Q: What does one-shot HSE06 on r²SCAN+rVV10 orbitals and geometries give for a freestanding (110)-oriented monoclinic ZrO2 (P21/c) thin film with a thickness of 8 cation layers (with 2 H2O taken up on each face per 39 Å² cell) (remark: not checked against measurements)?
A: The energy above the monoclinic bulk (space group P21/c), with H2O referenced to the free molecule at 0 K is 51.0 meV per cation.

Task: estimate the HSE06-D3(BJ)//r²SCAN+rVV10 result for the reaction N-[C2H6ClSi]* + HfCl4 → N-HfCl3* + [C2H6ClSi]Cl at a full inhibitor layer of dichlorodimethylsilane (bound by SiMe2Cl2 + H* → SiC2H6Cl* + HCl; 2.6 per nm²) on amorphous Si3N4 surface with 4.3 NH2 nm⁻² and 4.3 NH nm⁻² (1.16 nm² cell) (remark: not checked against measurements; its edge-sharing tetrahedra may be unusually reactive; one patch of a glass that a learned potential made; the slab has a lower form).
Answer: reaction energy to the adsorbed products, relative to the separated reactants 0.25 eV and reaction energy to the fully separated products, referenced to the separated reactants 0.61 eV

Task: estimate the DFT-PBEsol result for cubic Co(1 1 1) [Fm-3m, No. 225] (16.0 Å slab, relaxed in the 1×1 cell, cut between atomic planes 2.00 Å apart, for the Co atom 1.94 Å below the outermost atom).
Answer: vertical shift from the bulk lattice site (positive towards the vacuum) 0.01 Å, displacement parallel to the surface from the ideal bulk site 0.00 Å, Bader charge 0.02 e, nearest-neighbor Co-Co distance 2.401 Å and local magnetic moment 1.69 Bohr magnetons

Q: What does HSE06 + Boltzmann transport with a constant mean free path give for hexagonal Zr5SiSb3 [P63/mcm, No. 193] (r2SCAN structure) (remark: not checked against measurements)?
A: The transverse ordinary magnetoresistance Δρ/ρ_0 (three-axis mean, B × mean free path = 100 T·nm) is 4.8 %, the transverse ordinary magnetoresistance Δρ/ρ_0 (three-axis mean, B × mean free path = 1000 T·nm) is 93 %, the relative resistivity change from orbital motion in a longitudinal magnetic field, averaged over three axes at Bℓ = 100 T nm is 2.6 % and the relative resistivity change from orbital motion in a longitudinal magnetic field, averaged over three axes at Bℓ = 1000 T nm is 38 %.

Task: estimate the DD-PBE0 on HSE06 geometries result for a zinc-on-gallium antisite defect in monoclinic indium gallium zinc oxide InGaZnO4 [P2/m, No. 10] (Ga and Zn ordered in rows, charge +1, spin 1, about Cs symmetry, nucleus: Zn with 5 O at 1.93 to 2.18 Å, part of the defect, 2.07 Å from the atom with the most spin).
Answer: atomic spin population (Voronoi partitioning) -0.003 electrons

Task: estimate the HSE06-D3(BJ)//r²SCAN+rVV10 result for the etch step (*Si)2(*SiH)SiF + HF(g) + H2O(g) → (*Si)2SiF2 + *SiH2 + H2O(g) (HF breaking the Si-Si dimer bond, with H2O as the proton's relay) on Si(100)-(2×1):H with one H on each dimer atom (1.18 nm² cell) (remark: not checked against measurements).
Answer: joint adsorption energy of both molecules prior to reaction, with negative values for bound states -0.73 eV, energy of the separated products relative to the separated reactants -1.38 eV, energy change from the separated reactants to the products as adsorbed, desorption not included -1.58 eV and desorption energy of the volatile product 0.20 eV

Q: What does HSE06 ΔSCF on r²SCAN geometries give for interstitial Ag in monoclinic HfO2 [P21/c] (charge +3, atom: Hf with 7 O at 2.02 to 2.25 Å and 1 Ag at 2.63 Å, 2.6 Å from the defect) (remark: such values missed their lab check, which had only other elements; the frozen core may make Hf's shifts 10 to 20% too large)?
A: The binding-energy shift of the Hf 4f photoemission peak from its position in the defect-free material is 0.79 eV.

Q: What does optB88-vdW//rev-vdW-DF2 give for adsorbed CH3C(O)2CHC(C)O on Ru(10-11) (remark: the same calculation in rev-vdW-DF2 missed its lab check)?
A: The formation energy referenced to gas-phase CH4, H2O and H2 is 4.33 eV.

Task: estimate the r²SCAN on r²SCAN+rVV10 geometries result for the reaction B-N + NH3 → B-NH2 + H-N of one molecule with one B-N bond in amorphous SiBCN network in which 8% of the atoms are hydrogen (simulation cell Si28B24N54C8H10) (at one 1.58 Å bond picked as typical, with the attacked B bonded to 3 N, and the leaving N to 3 B and 1 Si at angles of 103°, 106° and 136° to the bond) (remark: not checked against measurements; the glass is a bond-switching model; other bonds change too; this glass's gap and easiest reactions may be those of defects).
Answer: ΔE(free molecule + empty glass → pre-reaction complex) -0.01 eV

Q: What does DFT-PBEsol give for rhombohedral strontium nickel boride SrNi12B6 [R-3m, No. 166] (r2SCAN structure)?
A: The resistivity–mean free path product for transport along a, constant-λ approximation is 14.3 ×10⁻¹⁶ Ω m², the ρ₀λ product along c (constant mean free path approximation) is 14.1 ×10⁻¹⁶ Ω m² and the product of bulk resistivity and electron mean free path ρ_0λ (constant λ, conductivity averaged over directions) is 14.2 ×10⁻¹⁶ Ω m².

Q: What does DFT-r2SCAN give for an interstitial hydrogen atom in zinc oxide ZnO (charge +1) (remark: rough, as an atom is too loosely held to be harmonic)?
A: The on-site IFC of H (softest axis) is 1.2 eV/Å², the on-site force constant of H along the intermediate principal axis is 1.2 eV/Å² and the on-site force constant of H along the stiffest direction is 48.6 eV/Å².

Q: What does PBEsol on r²SCAN geometries give for Cd_In at the (111) CTB in cubic indium arsenide InAs [F-43m, No. 216] (a rotation twin, charge -1) (remark: not checked against measurements)?
A: The dopant segregation energy at the site closest to the fault plane, taken from the side of the polar fault with the lower dopant energy, negative values meaning segregation is favored is 0.003 eV and the minimum segregation energy over sites near the planar fault, for the side of the polar fault on which the defect has the lower energy, negative if bound to the fault is 0.000 eV.